Simulation summary

When K2GeBr3Cl2I (No. 8) is calculated with DFT-HSE06, the CBM effective mass is 0.54 m0.
When C7H3ClN2O2 (P-1) (at 3 GPa) is calculated with rVV10 (remark: doubtful), the CBM effective mass is 7.18 m0.
In the lab, Kr (solid, Fm-3m) at ambient pressure shows an electron mass of 0.5 m_e (from Wannier series of methyl iodide impurity, impurity absorption spectra). We ran TASK on Kr (No. 194) (under an applied pressure of 1 GPa) and found that its CBM effective mass is 0.47 m0.
We ran DFT-PBEsol on BaSc2HfO6 (No. 123) (keeping the BaAl2HfO6 lattice) and found that its CBM effective mass is 0.47 m0.
When In2MoWN6 (No. 146) is calculated with mBEEF, the CBM effective mass is 1.00 m0.
When a 2D sheet of ScSb3Se4Te2 (+3% in-plane uniaxial strain perpendicular to the shortest lattice vector, other dimensions fixed) is calculated with DFT (LDA), the CBM effective mass is 0.19 m0.
When Al3GaSe6 (No. 8) (+1.5% isotropic strain within the (001) plane) is calculated with DFT-PBEsol, the CBM effective mass is 0.40 m0.
When C10Br8N2 (No. 14) (under an applied pressure of 2 GPa) is calculated with optPBE-vdW, the CBM effective mass is 1.92 m0.
We ran DFT-PBEsol on NaAlSe2 (No. 122) (+1.6% uniaxial deformation along [110], cell otherwise fixed) and found that its CBM effective mass is 0.22 m0.
We ran mTASK on Pb3CdSSe3 (No. 44) (-1% uniaxial strain parallel to [100]) and found that its CBM effective mass is 0.35 m0.
We ran r2SCAN+D3(BJ) on InGa7Se7S (No. 156) and found that its CBM effective mass is 0.16 m0.
When MgPbZnSe3 (No. 186) (under an applied pressure of 6 GPa) is calculated with DFT (LDA), the CBM effective mass is 0.49 m0.